DFT results

## 3C-SiC, phosphorus–vacancy defect pair (P_Si–V_C), 3C polytype, charge +2, spin 1/2, about C3v symmetry, nucleus: C with 1 P at 1.82 Å and 3 Si at 1.91 Å, 1.82 Å from the atom with the most spin, mean of 3 alike
DD-PBE0 on HSE06 geometries results
isotropic ¹³C hyperfine coupling a: 15.4 MHz
axial ¹³C hyperfine coupling b (A∥ = a + 2b): 5.58 MHz
net spin on the atom (in its Voronoi cell): 0.051 electrons

## dimerized Si(100) (2×1) fully covered by OH/H pairs, one per dimer, with the OH groups in line along one side of the row, Mo atom (in C12H31MoN4; bonded to 4 N, and to O of the surface) of reacted Mo(NtBu)2(NMe2)2 (turned into C12H31MoN4 (with H from the slab, on O)), adsorbate coverage of 0.42 per nm²
r2SCAN ΔSCF on r2SCAN+rVV10 geometries results
remark: its lab check passed, but had no case like this; the surface is metastable, as it has a lower form; its calibration, in a metal, may not carry over; other products may be lower; less sure, as electrons probably drifted into a level that the hole pulls down; less sure for a transition metal in a compound
core-level Mo 3d5/2 binding energy (from the vacuum level of the adsorbate-free surface, calibrated to one measured line): 235.02 eV